Simulation summary

At the optB88-vdW level, a (100)-oriented Cl6Cs2HgPd surface (space group I4/mmm) (3.7 Å film) shows a valence band maximum below the vacuum level of 5.58 eV.
According to rVV10, Fe2Te (space group P-3m1) has a lattice parameter along the a axis of 4.027 Å, a lattice constant c of 7.802 Å, a ρ of 7.253 g/cm^3, a mean nearest-neighbour distance of 2.458 Å and a mean layer spacing of 7.802 Å.